| formula | space group | method | heat of formation [eV per atom] |
|---|---|---|---|
| AlB5P6 | Amm2, no. 38 | PBE+D3(BJ) | 0.2 |
| Nb2CrN3 | P-6m2 | PET-OMat-S (machine-learned potential) | -0.9 |